Calculated properties

We ran r²SCAN+rVV10 on amorphous Ta0.95Y0.05Ox (remark: a learned potential made the glass) and found that its mass density ρm is 7.490 g/cm^3, its Young's modulus E is 90.6 GPa, its mean cationic coordination number ⟨CN⟩ is 5.68, its mean bond distance is 1.977 Å and its energy of formation is -3.06 eV per atom.